Crystal  Case  Functional  Remark  Result
SiClF* → SiCl* + F* on the Si-terminated (10-11) surface of hexagonal MoSi2  -  harmonic transition-state theory on RPBE//rev-vdW-DF2  -  log10 k_fwd (s⁻¹) at 200 °C 8.2; log10 k_fwd (s⁻¹) at 300 °C 8.9; log10 k_fwd (s⁻¹) at 400 °C 9.4; log10(k_rev/s⁻¹) at 300 °C, per site at unit coverages 8.0
gas-phase dissociative ionization e⁻ + SiH2Et → SiHEt + H⁺ + 2 e⁻  -  r²SCAN-D4//ωB97X-D3(BJ)  not checked against measurements  thermochemical threshold at 0 K 16.70 eV
Cu(111) (clean surface)  O atom (bonded to S, and to Cu of the surface) of intact adsorbed SO2, coverage 1.14 per nm²  r²SCAN ΔSCF on r²SCAN+rVV10 geometries  -  O 1s BE (vs. E_F, one-point calibration to experiment) 530.15 eV
amorphous In-Ga-Zn oxide (In:Ga:Zn = 1:1:2)  Ga atom (with a share of the trapped electrons; neighbours O at 1.86, 1.93 and 1.99 Å; nearest metal Zn at 2.39 Å; 4.5 Å from the defect) at an O vacancy holding one H (charge -1; as H on metal; the missing O was bonded to 1 Ga and 2 Zn; nearest metals Zn at 1.6 Å, Zn at 1.9 Å, Ga at 2.0 Å, Zn at 2.9 Å and Ga at 3.3 Å)  HSE06 ΔSCF on r²SCAN geometries  not checked against measurements; a learned potential made the glass; it may ionize in a larger cell; metals trap two of the electrons, and in HSE06 such forms are almost never as stable as charge +1; without the cell's charged background, about 0.2 eV higher per unit of positive charge  ΔBE(Ga 2p) relative to the Ga mean in the defect-free film -0.80 eV
wurtzite Al0.67Sc0.33N with Ga on 16.7% of the cation sites  (0001) film at 0% biaxial strain, one quasi-random Al24Sc16Ga8N48 cell, single domain  r²SCAN+rVV10  not checked against measurements  stiffness coefficient C11 306 GPa; stiffness coefficient C12 150 GPa; stiffness coefficient C13 132 GPa; stiffness coefficient C33 217 GPa; stiffness coefficient C44 96 GPa
*MoCl5 → *MoCl4 + *Cl on CH3*-precovered Mo(110), 7.1 CH3* nm⁻²  1.12 nm² cell  RPBE//rev-vdW-DF2  the layer rearranges into a higher form than its reference, and a lower one may exist  saddle-point energy with respect to the gaseous reactant 1.53 eV
the gas-phase oxidative addition RhCp(CO) + Si2H6 → Rh(SiH3)2Cp(CO)  -  ωB97X-D3(BJ)  -  Hirshfeld atomic charge on rhodium in reactant 1 0.22 e; length of the reacting Si–Si bond in the second reactant 2.33 Å; MBO of the reacting Si–Si bond in reactant 2 0.95; Hirshfeld atomic charge of Si at the reaction center in reactant 2 0.2 e
N vacancy near the pseudomorphic Al0.25Ga0.75N/GaN(0001) interface  6.2 Å into the GaN from interface 2, the N face, (000-1), of GaN against Al0.25Ga0.75N, at a site bonded to 4 Ga  HSE06  one site in one model; a metastable level; this method missed its lab check  vertical CTL from q = +2 to q = +1 with respect to the GaN VBM 1.33 eV; E(q = +1, geometry of q = +2) − E(q = +1, relaxed geometry) 0.93 eV; vertical CTL from q = +1 to q = +2 with respect to the GaN VBM -0.37 eV; E(q = +2, geometry of q = +1) − E(q = +2, relaxed geometry) 0.77 eV; configuration-coordinate difference ΔQ between the +2 and +1 charge states 3.6 amu^½ Å
added La atom in a-Al2SiO5  charge +3, Fermi level at mid-gap, mean over cells' lowest sites  r²SCAN  not checked against measurements; a learned potential made the glass  solution energy referenced to bulk La -3.85 eV; solution energy (atomic La reference) -7.78 eV
low-density a-InGaZnO4 model with ρ = 5.53 g·cm⁻³  H atom (neighbours Zn at 1.69 Å (which has 3 O), In at 2.21 Å (5 O); nearest O at 2.69 and 2.71 Å) at an O vacancy holding one H (charge 0; as H on metal; the missing O was bonded to 1 In, 1 Ga and 1 Zn; nearest metals Zn at 1.8 Å, In at 2.4 Å, Ga at 2.8 Å, In at 3.2 Å and Zn at 3.4 Å)  LAK on r²SCAN geometries  a learned potential made the glass; it may ionize in a larger cell; this form is never the stable one in HSE06  s-projected atomic spin population (PAW sphere) 0.008 electrons
monoclinic (P21/c) Hf0.5Zr0.5O2 with N on 1.56% of the anion sites and F on 1.56% of the anion sites  stress-free, one quasi-random Hf16Zr16O62NF cell  HSE06  not checked against measurements  pseudocubic lattice parameter, shortest axis 5.146 Å; intermediate-length cell edge in the pseudocubic setting 5.186 Å; largest pseudocubic lattice parameter 5.316 Å
bare Si(100), with buckled dimers (p(2×2))  reaction InMe3 → InMe2* + Me* (dissociative adsorption), 1.18 nm² cell  r²SCAN+rVV10  -  product bond length r(In–Si) for the newly formed bond 2.58 Å; product bond length r(C–Si) for the newly formed bond 1.89 Å